* dication [Hg(C3H4N2)2(H2O)2]²⁺ in water, distorted seesaw, singlet, ligand bound by 2 ring N, protonated at ring N ×2; ligand, in any protonation state: pyrazole: B3LYP-D4/C-PCM with no outer waters bond length from Hg to the ligand's ring N 2.058 Å, shortest bond length from Hg to water 2.716 Å, longest bond length from Hg to water 2.721 Å